{"compound": "Y4Ru2In5", "space_group": "#10", "method": "r2SCAN", "elastic constant (C46) [GPa]": 7.0}
{"compound": "K3WOS3Cl", "space_group": "#29", "method": "r2SCAN+rVV10", "electron density of states mass [m_e]": 1.8, "effective density of conduction states at 300 K [per cm³]": 6e+19, "distance to the next conduction band [eV]": 0.02, "hole mass [m_e]": 3.6, "hole density of states mass [m_e]": 3.3, "effective density of valence states at 300 K [per cm³]": 1.5e+20}
{"compound": "Mg(H2SO4)2(HSO4)2", "space_group": "#14", "method": "r2SCAN+rVV10", "distance to the next valence band [eV]": 0.00}
{"compound": "Ce4Mo4Al7C3", "space_group": "#2", "method": "r2SCAN", "electrons per atom (filled shells, Al 3p)": 2.1, "band centre from the Fermi level (filled shells, Al 3p) [eV]": -2.78, "electrons per atom (filled shells, C 2p)": 3.0, "band centre from the Fermi level (filled shells, C 2p) [eV]": -4.27}